Simulation summary

Formula & Space group & Functional & Density of states within about 0.2 eV of the Fermi level [states/eV per atom] & Mean Fermi velocity [10⁵ m/s] & Drude plasma energy (mean over directions) [eV] & Drude plasma energy (in the basal plane) [eV] & Drude plasma energy (along c) [eV] & Resistivity times mean free path, ρλ (mean over directions) [10⁻¹⁶ Ω m²] \\
\hline
delta-AuSn & P6_3/mmc & r2SCAN meta-GGA & 0.314 & 12.02 & 7.464 & 7.683 & 7.005 & 11.03 \\